inward diffusion of F at the Si-terminated Mo3Si(110) surface, 1.5 F atoms/nm², from its most stable site up to 2.15 Å deep to that 2.15 to 4.3 Å deep / rev-vdW-DF2 (remark: not checked against measurements) / overall barrier (without zero-point energy): 0.54 eV / zero-point correction to the barrier: 0 eV / rate prefactor (300 °C): 3.6e+12 s⁻¹